Calculated properties

When fluorine incorporated in place of oxygen in an amorphous InGaZnO4 network quenched at 270 kelvin per picosecond (at an O site originally bonded to Ga at 1.90 Å, Zn at 1.98 Å, Zn at 2.05 Å, In at 2.19 Å) is calculated with DD-PBE0 (remark: a learned potential made the glass; not checked against measurements; one site in one model), the ΔE for filling V_O with ½F2 (q = 0 → +1, EF = E_CBM, negative if favorable) is -4.65 eV and the ΔE for filling V_O with ½F2 (q = +2 → +1, EF = E_CBM, negative if favorable) is -4.48 eV.